Calculated properties

AgCo4Nb [F-43m] by r²SCAN → formation energy from the elements 0.07 eV atom⁻¹
MgNi2O3 [P-3m1] by r2SCAN+U → formation energy from the elements -1.84 eV atom⁻¹
AgAs2BaMn [I-4m2] by r²SCAN → formation energy from the elements -0.73 eV atom⁻¹
PoRuSb [P21/c] by r²SCAN → formation energy from the elements -0.16 eV atom⁻¹
Nb2Ta5Ti5 [P-1] by r²SCAN → formation energy from the elements 0.06 eV atom⁻¹
CoNi2Sc3 [Cmmm] by r²SCAN → formation energy from the elements -0.42 eV atom⁻¹
Co2O9Sr3W [C2/m] by r2SCAN+U → formation energy from the elements -2.40 eV atom⁻¹
AgMn2Te4 [Fd-3m] by r2SCAN+rVV10 → formation energy from the elements -0.35 eV atom⁻¹